Within HSE06@PBE, As substituting for S in a sheet of InGaSSe (1 in 9) (remark: doubtful) is found to have an electron affinity of 5.36 eV.

The (100) surface of KAuCl4 in I4/mcm (3.5 Å film) was studied in DFT-LDA, where its electron affinity equals 5.24 eV.